an O vacancy holding one H in amorphous InGaZnO4 of low density (4.75 g/cm³), charge -1, with H bonded to Ga at 1.62 Å, In at 1.91 Å, and 2.76 Å from the nearest O by r²SCAN (remark: a learned potential made the glass; this method's wavenumbers just missed their lab check) => highest H vibrational frequency in the harmonic approximation 1876 cm^-1, Q_B(H) -0.44 e